* In₃Pt₂Sr in Cmcm, orthorhombic: r2SCAN density of electronic states g(E) within roughly 0.4 eV on either side of the Fermi level 0.336 states/eV per atom
* Sc₃Y₂ in I4/mmm, tetragonal, tungsten replacing scandium (next to 8 Sc and 4 Y), on 1 of 15 sublattice sites: LDA density of electronic states g(E) within roughly 0.4 eV on either side of the Fermi level 1.644 states/eV per atom
* AgCa₅ in C2/m, monoclinic, neutral calcium vacancy (12-fold site), supercell of 36 atoms: PBEsol density of electronic states g(E) within roughly 0.4 eV on either side of the Fermi level 1.099 states/eV per atom
* Cu₂Sb₂Se₅, neutral antimony vacancy in a sheet, supercell of 36 atoms: r2SCAN+SOC density of electronic states g(E) within roughly 0.4 eV on either side of the Fermi level 0.448 states/eV per atom